Simulation summary

a-SiO₂ with a surface OH coverage of 4.1 per nm², reaction Co(CO)3(NO) → Co(CO)2(NO)* + CO at a full inhibitor layer of (dimethylamino)trimethylsilane (bound by SiMe3(NMe2) + H* → SiC3H9* + C2H7N; 2.8 per nm²), 10 Pa gas pressure, 1.45 nm² cell; transition-state theory on ωB97M-V//r2SCAN+rVV10 (remark: not checked against measurements; its electronic state is in doubt; one patch of a glass that a learned potential made; the slab has a lower form; with estimated vibrations); log10 of the net rate per site in s⁻¹ at 150 °C, ignoring competing reactions: -7.5; log10 of the net rate per site in s⁻¹ at 250 °C, ignoring competing reactions: -5.9; log10 of the net rate per site in s⁻¹ at 350 °C, ignoring competing reactions: -4.8
pristine (100) surface of TiN, Mo(CO)6 adsorbed on a full inhibitor layer of hexanethiol (bound by HexSH → C6H13S* + ½ H2; 5.6 per nm²), less one molecule per cell,, 1.78 nm² supercell; transition-state theory on optB88-vdW//r2SCAN+rVV10 (remark: not checked against measurements; with estimated vibrations); Arrhenius activation energy for molecular desorption (250 °C): 0.60 eV; base-10 logarithm of the rate constant for desorption of the intact molecule in s⁻¹ at 150 °C: 9.3; base-10 logarithm of the rate constant for desorption of the intact molecule in s⁻¹ at 250 °C: 10.7; base-10 logarithm of the rate constant for desorption of the intact molecule in s⁻¹ at 350 °C: 11.6
amorphous HfO2 with 6.7 OH per nm², reaction O-H* + LaCp3 → O-La(C5H5)2* + CpH (LaCp3 = tris(cyclopentadienyl)lanthanum) at a full inhibitor layer of butanethiol (bound by BuSH + OH* → C4H9S* + H2O; 3.3 per nm²), less one molecule per cell,, 1.19 nm² cell; r2SCAN+rVV10 (remark: one patch of a glass that a learned potential made); transition-state H–C distance (reacting atoms): 1.29 Å; transition-state La–O distance (reacting atoms): 2.41 Å; transition-state O–H distance (reacting atoms): 1.40 Å; reacting La-C distance at the transition state, shortest of 5: 2.95 Å; longest of the 5 reacting La–C distances at the transition state: 3.01 Å
bare W(110) surface, reaction Zr(NMe2)4 → Zr(NMe2)3* + NMe2* (Zr(NMe2)4 = tetrakis(dimethylamido)zirconium) at a full inhibitor layer of aniline (bound by aniline → C6H6N* + ½ H2; 2.7 per nm²), 10 Pa gas pressure, 1.48 nm² cell; transition-state theory on optB88-vdW//r2SCAN+rVV10 (remark: not checked against measurements; an unconfirmed saddle; with estimated vibrations); log10 of the rate constant from the adsorbed state in s⁻¹ at 250 °C: -11.7
bare Ru(0001) surface, RuO4 adsorbed on a full inhibitor layer of diethyl sulfide (bound by Et2S → C2H5S* + C2H5*; 2.5 per nm²), less one molecule per cell,, 1.57 nm² supercell; transition-state theory on r2SCAN+rVV10 (remark: not checked against measurements; a structure isn't fully relaxed; with estimated vibrations); Arrhenius activation energy for molecular desorption (250 °C): 4.63 eV; log10(ν_des / s⁻¹) for desorption of the intact molecule at 250 °C: 17.7; base-10 logarithm of the rate constant for desorption of the intact molecule in s⁻¹ at 150 °C: -37.4; base-10 logarithm of the rate constant for desorption of the intact molecule in s⁻¹ at 250 °C: -26.8; base-10 logarithm of the rate constant for desorption of the intact molecule in s⁻¹ at 350 °C: -19.7
bare Cu(100) surface, MoCl5 adsorbed, 10 Pa gas pressure, 1.01 nm² cell; transition-state theory on rev-vdW-DF2//r2SCAN+rVV10 (remark: this method missed its lab check on desorption); common logarithm of the fraction of sites occupied by the intact molecule at equilibrium at 250 °C, disregarding reactions: 0.0